{"formula": "CuCr2S4", "sg": "P21/m", "xc": "DFT (PBE)", "enthalpy of formation [eV per atom]": -0.4}